r2SCAN run on rhombohedral Ba₂RhNi₂ (112̄0) (space group R3̄m), 8.5 Å thin film finished: surface energy = 0.8 J/m2
HSE06 run on tetragonal ZrIn₂Al (100) (space group I4/mmm), 10.3 Å thin film (remark: doubtful: it includes the strain energy of another functional's geometry) finished: surface energy = 1.4 J/m2
PET-MAD-S 1.6 (machine-learned potential) run on orthorhombic Ag₂AsSe₃ (010) (space group Imm2), 18.0 Å thin film finished: surface energy = 0.2 J/m2
r2SCAN+rVV10 run on Ni6In2C (space group Fm-3m), (111) surface, 4.3 Å film finished: surface energy = 1.7 J/m2
PBEsol run on hexagonal Sc₃ZnAl₃Si₂ (101̄0) (space group P6̄2m), 5.8 Å thin film finished: surface energy = 1.5 J/m2
r2SCAN+rVV10 run on orthorhombic SrMgH₄ (010) (space group Cmc2₁), 19.9 Å thin film (remark: doubtful: it includes the strain energy of another functional's geometry) finished: surface energy = 0.5 J/m2
MACE-MPA-0 (machine-learned potential) run on RuFeIr4 (space group Pmmm), (110) surface, 6.5 Å film finished: surface energy = 2.4 J/m2
MS-B86bl run on thenardite-type cadmium orthosilicate (001), 8.9 Å thin film (remark: doubtful: it includes the strain energy of another functional's geometry) finished: surface energy = 0.7 J/m2
PET-MAD-S 1.6 (machine-learned potential) run on tetragonal CaMgLaAg (110) (space group P4mm), 8.0 Å thin film finished: surface energy = 0.7 J/m2
OFR2 run on monoclinic ZrNbNO₃ (100) (space group P2₁), 14.9 Å thin film (remark: doubtful: it includes the strain energy of another functional's geometry) finished: surface energy = 1.4 J/m2
PET-MAD-S 1.6+D3(BJ) (machine-learned potential) run on Rb2NaRhF6 (space group Fm-3m), (110) surface, 9.0 Å film finished: surface energy = 0.7 J/m2
PET-OMat-S (machine-learned potential) run on tetragonal Ti₄Mo (100) (space group I4/m), 7.2 Å thin film finished: surface energy = 2.1 J/m2
r2SCAN run on Ba2SnTe3 (space group C2/c), (001) surface, 13.6 Å film finished: surface energy = 0.3 J/m2
r2SCAN run on KTlAu2Te2 (space group P-3m1), (11-20) surface, 7.0 Å film finished: surface energy = 0.2 J/m2
LDA run on trigonal PdNi₅ (101̄0) (space group P3̄m1), 8.8 Å thin film (remark: doubtful: it includes the strain energy of another functional's geometry) finished: surface energy = 2.5 J/m2
r2SCAN run on trigonal dititanium carbide (101̄0) (space group P3̄m1), 10.5 Å thin film finished: surface energy = 2.7 J/m2